Computed values

| Crystal | Symmetry | Theory | Magnetic moment per atom [μB/atom] |
|---|---|---|---|
| Cs3RhF6 | Fm-3m | r2SCAN meta-GGA | 0.00 |